DFT results

gaseous RuOBr2, name: dibromooxoruthenium
functional: ωB97M-V//ωB97X-D3(BJ)
remark: a ground state's spin is unsure
triplet energy relative to the singlet (without ZPE): 0.16 eV

gaseous Hf(OEt)⁺, singlet, cation of: ethoxohafnium
functional: PBE0-D3(BJ)//ωB97X-D3(BJ)
triplet energy relative to the singlet (without ZPE): 0.34 eV

gaseous ZrCl(NMe2)2⁻, singlet, anion of: chlorobis(dimethylamido)zirconium
functional: ωB97M-V//ωB97X-D3(BJ)
triplet energy relative to the singlet (without ZPE): 0.35 eV

gaseous MnO3⁻, singlet, anion of: manganese trioxide
functional: r²SCAN-D4//ωB97X-D3(BJ)
triplet energy relative to the singlet (without ZPE): 0.25 eV

gaseous IrHCl3⁻, singlet, anion of: trichlorohydridoiridium
functional: PBE0-D3(BJ)//ωB97X-D3(BJ)
triplet energy relative to the singlet (without ZPE): 0.17 eV

gaseous TaCl2(NMe2), name: dichloro(dimethylamido)tantalum
functional: PBE0-D3(BJ)//ωB97X-D3(BJ)
remark: a ground state's spin is unsure
triplet energy relative to the singlet (without ZPE): -0.02 eV

gaseous NbF4⁻, singlet, anion of: niobium tetrafluoride
functional: B2GP-PLYP-D3(BJ)//ωB97X-D3(BJ)
triplet energy relative to the singlet (without ZPE): 0.37 eV

gaseous Co(NO), name: nitrosylcobalt
functional: ωB97M-V//ωB97X-D3(BJ)
remark: the triplet is spin-contaminated, so the true gap may differ much; a ground state's spin is unsure; spin-contaminated; lacks the spin-orbit correction
triplet energy relative to the singlet (without ZPE): 0.31 eV

gaseous Nb(OMe)3, name: trimethoxoniobium
functional: ωB97M-V//ωB97X-D3(BJ)
triplet energy relative to the singlet (without ZPE): 0.34 eV

gaseous FeCp(CO)2⁻, singlet, anion of: dicarbonyl(cyclopentadienyl)iron
functional: B2GP-PLYP-D3(BJ)//ωB97X-D3(BJ)
remark: the triplet is spin-contaminated, so the true gap may differ much
triplet energy relative to the singlet (without ZPE): 2.99 eV

gaseous AsI2⁻, singlet, anion of: arsenic diiodide
functional: r²SCAN-D4//ωB97X-D3(BJ)
remark: a ground state's spin is unsure
triplet energy relative to the singlet (without ZPE): -0.12 eV

gaseous Ga(acac)2⁻, singlet, rearranged, anion of: bis(acetylacetonato)gallium
functional: r²SCAN-D4//ωB97X-D3(BJ)
triplet energy relative to the singlet (without ZPE): 0.54 eV